Computed values

With PBEsol, we obtain for a neutral germanium-on-tellurium antisite in rhombohedral GeTe (+1.6% biaxial (0001) strain, 32-atom supercell, Ge-rich conditions) a defect formation energy of 1.4 eV.
With WC, we obtain for a neutral hafnium-site vacancy (next to 6 N) in Hf3CN2 in P-3m1 (24-atom cell, chemical potentials of the pure elements) (remark: doubtful: it includes the strain energy of another functional's geometry) a defect formation energy of 3.2 eV.
Calculations on a neutral gold-site vacancy in Sn2Au in Fm-3m (Sn-rich limit, 24-atom supercell) with r2SCAN+rVV10 (remark: doubtful: it includes the strain energy of another functional's geometry) yield a defect formation energy of 0.4 eV.
With PBE+D3(BJ), we obtain for neutral interstitial selenium in ordered ZnSe0.5Te0.5 in P3m1 (36-atom cell, chemical potentials of the pure elements) (remark: doubtful: it includes the strain energy of another functional's geometry) a defect formation energy of 1.4 eV.
Calculations on a neutral chromium-site vacancy (site 1 of 4) in ordered Cr2S1.5Se1.5 in R3 (30-atom cell, chemical potentials of the pure elements) with PET-OMat-S (machine-learned potential) yield a defect formation energy of 2.2 eV.
Calculations on a neutral nickel-site vacancy in HfNiO3 in R-3 (40-atom cell, chemical potentials of the pure elements) with r²SCAN (remark: doubtful: it includes the strain energy of another functional's geometry) yield a defect formation energy of 4.2 eV.
Calculations on a neutral rhodium-on-sodium antisite in O3-RhNaO2 in R-3m (in-plane strain: -3% biaxial, plane: (0001), cell size: 28 atoms, μi = μi(pure element)) with PBEsol yield a defect formation energy of 5.0 eV.
Calculations on a neutral In vacancy in InBP2 in R3m (28-atom cell, from the pure elements) with PBEsol yield a defect formation energy of -0.2 eV.
Calculations on a neutral aluminum-site vacancy in ordered Ga0.5Al0.5P in P-4m2 (32-atom cell, chemical potentials of the pure elements) with revPBE (remark: doubtful: it includes the strain energy of another functional's geometry) yield a defect formation energy of 4.7 eV.
Calculations on a neutral sulfur-site vacancy (site 3 of 3) in ordered MoS1.5Se0.5 in P3m1 (24-atom cell, chemical potentials of the pure elements) with PBE+D3(BJ) yield a defect formation energy of 3.5 eV.
Calculations on a neutral phosphorus-on-nitrogen antisite (site 1 of 5) in Al6N5P in P3m1 (36-atom cell, chemical potentials of the pure elements) with PBEsol yield a defect formation energy of 3.0 eV.
With PBE+D3, we obtain for a neutral oxygen-site vacancy (site 6 of 6) in Zn2MgO3 in P3m1 (48-atom cell, chemical potentials of the pure elements) (remark: doubtful: it includes the strain energy of another functional's geometry) a defect formation energy of 4.4 eV.
With PBE+D3, we obtain for a neutral magnesium-site vacancy in Cd2MgS2Se in Cm (-2.4% biaxial strain in the (11-20) plane of the ordered structure, 24-atom supercell, referenced to the pure elements) (remark: doubtful: it includes the strain energy of another functional's geometry) a defect formation energy of 5.5 eV.
With LDA, we obtain for a neutral silicon-site vacancy (site 1 of 2) in ordered Sn0.25Si0.75O2 in Cmmm (24-atom cell, chemical potentials of the pure elements) a defect formation energy of 14.1 eV.
Calculations on a neutral copper-site vacancy (site 1 of 2) in Cu3TeS3Cl in Cm (in-plane strain: +0.5% biaxial, plane: (11-20), cell size: 32 atoms, μi = μi(pure element)) with r²SCAN (remark: doubtful: it includes the strain energy of another functional's geometry) yield a defect formation energy of 0.7 eV.
Calculations on a neutral oxygen-site vacancy in PbLi8O6 in R-3 (30-atom cell, chemical potentials of the pure elements) with PBEsol (remark: doubtful) yield a defect formation energy of 3.4 eV.